1. V$_2$Ga [I4/mmm], at the lattice parameters of V$_2$Al: HSE06 calculated E$_{gap}$ 0.0 eV
2. ZrTi$_3$Sb$_2$P$_2$ [P3m1]: r2SCAN+SOC DOS within ~0.2 eV of E$_F$ 0.326 states/eV per atom
3. In$_2$GeF$_4$ [I4/mmm]: rVV10 hole effective mass m$_h$* harmonically averaged over directions 2.099 m0, G$_{VRH}$ 15.90 GPa, E$_{Hill}$ 40.81 GPa, stiffness matrix element C11 60.31 GPa, stiffness matrix element C12 41.40 GPa
4. GaSb2O4Br [P4/mmm]: M11 calculated direct band gap 7.229 eV, median energy of optical transitions 11.58 eV
5. PtRuNi$_2$Si$_2$ [P4mm]: r2SCAN DOS within ~0.4 eV of E$_F$ 0.707 states/eV per atom
6. Ti$_2$RhZn [Fm$\bar{3}$m]: r2SCAN cell volume per atom 15 A^3/atom
7. NaAcSbH [P$\bar{6}$m2]: HSE06 lowest ω$_{opt}$(Γ) (< 0 if imaginary) 69.29 cm-1
8. beryllium hydride (BeH$_2$) [I$\bar{4}$2d]: HSE06 calculated E$_{gap}$ 5.8 eV
9. ScRhZn$_4$ [F$\bar{4}$3m]: r2SCAN calculated direct band gap 0.659 eV
10. SrInAlGe$_2$ [P3m1]: PBEsol cell volume per atom 24 A^3/atom
11. Y3In [P4/mmm]: PET-OMat-S (machine-learned potential) heat of formation -0.3 eV/atom
12. YRu6P4 [P-6m2]: LAK DOS within ~0.4 eV of E$_F$ 0.437 states/eV per atom
13. Ga$_2$B$_3$As$_3$Sb$_2$ [Imm2]: LDA DOS within ~0.2 eV of E$_F$ 0.057 states/eV per atom
14. Zn₂Rb₃KSe₄ [Cm, monoclinic]: r2SCAN0+SOC cell volume per atom 31 A^3/atom
15. YCo2Ni2Sn [Cmmm]: r2SCAN heat of formation -0.2 eV/atom
16. B$_2$NP [P$\bar{4}$m2], P = 4 GPa: TPSSh calculated direct band gap 1.075 eV
17. CsCaAt$_3$ [P6$_3$/mmc]: r2SCAN heat of formation -1.9 eV/atom
18. Ti3HfC3N [Amm2], on the lattice of Ti3NbC3N: r2SCAN calculated E$_{gap}$ 0.0 eV
19. BaLaPt$_2$Zn$_2$ [P$\bar{3}$m1]: PBEsol G$_{VRH}$ 14.99 GPa, E$_{Hill}$ 41.95 GPa, stiffness matrix element C11 106.4 GPa, stiffness matrix element C12 86.08 GPa, stiffness matrix element C13 51.52 GPa, stiffness matrix element C33 70.59 GPa
20. Al3PAsSb [C222], -3% uniaxial strain along [010]: PBEsol ΔE vs. the undeformed cell 4.231 meV/atom, uniaxial stress (tension positive) -1.785 GPa
21. cadmium diphosphide (CdP$_2$) [Pna2$_1$], uniaxial [010] strain of -1.5%: r2SCAN50 calculated E$_{gap}$ 4.2 eV; vs expt.: unstrained CdP2 (phase not stated): band gap = 2.02 eV
22. calcium trisulfide (CaS$_3$) [Aea2], (001) biaxial strain, ε = -0.75%: r2SCAN longest S–neighbour distance in the first coordination sphere 2.072 Å, out-of-plane strain ε$_⊥$ for the (001) orientation 0.772 %
23. VIr3 [Pm-3m], on the lattice of TiIr3: r2SCAN ρ(300 K) 13 uOhm cm
24. CdO₄S [Cmcm, No. 63], keeping the CaSO₄ lattice: HSE06 calculated direct band gap 5.307 eV